{"compound": "rhombohedral CoCuAl₅", "space_group": "#160", "method": "PBEsol+DMFT", "maximum PM-phase persistent d-shell moment [μB]": 0.331, "max. d-shell μ_inst [μB]": 1.387, "QP mass enhancement": 1.425}